Within r2SCAN, Au3Sn2 (Fdd2, #43) is found to have a mean Bader basin volume (Au) of 21.8 Å³ and a mean Bader basin volume (Sn) of 20.1 Å³.
Within r²SCAN+rVV10, Bi4(P2Se6)3 (P-1, #2) is found to have a mean Bader basin volume (Bi) of 24.0 Å³, a mean Bader basin volume (P) of 14.7 Å³ and a mean Bader basin volume (Se) of 30.9 Å³.